Calculated properties

bare HfO2(001) (monoclinic, rearranged, 8.5 HBr adsorbed per nm²), 1.05 nm^2 surface supercell; r²SCAN+rVV10 (remark: a rebuilt layer, which a real surface needn't reach); mean Bader charge (added Br bonded to 1 Hf) -0.61 e; mean Br-Hf bond length (added Br bonded to 1 Hf) 2.610 Å
initially bare Si(100), with buckled dimers (p(2×2)), after adsorbing 1.7 HF per nm², 1.18 nm² cell; r²SCAN+rVV10; mean Bader charge (added F bonded to 1 Si) -0.88 e; mean F-Si bond length (added F bonded to 1 Si) 1.610 Å
a rearranged form of amorphous SiO2 with F, after adsorbing 5.5 HF per nm², 1.45 nm² cell; r²SCAN+rVV10 (remark: a rebuilt layer, which a real surface needn't reach; one patch of a glass that a learned potential made); mean Bader charge (added F bonded to 1 Si) -0.86 e; mean F-Si bond length (added F bonded to 1 Si) 1.571 Å
initially clean α-Al2O3(0001) surface after adsorption of 15.3 HCl molecules per nm², 1.37 nm^2 surface supercell; r²SCAN+rVV10 (remark: a rebuilt layer, which a real surface needn't reach); mean Bader charge (added Cl bonded to 1 Al) -0.81 e; mean Cl-Al bond length (added Cl bonded to 1 Al) 2.132 Å
anatase TiO2(101) with 5.2 HCl per nm² adsorbed on the clean surface, 1.16 nm^2 surface supercell; r²SCAN+rVV10; mean Bader charge (added H bonded to 1 O) 0.64 e; mean H-O bond length (added H bonded to 1 O) 0.966 Å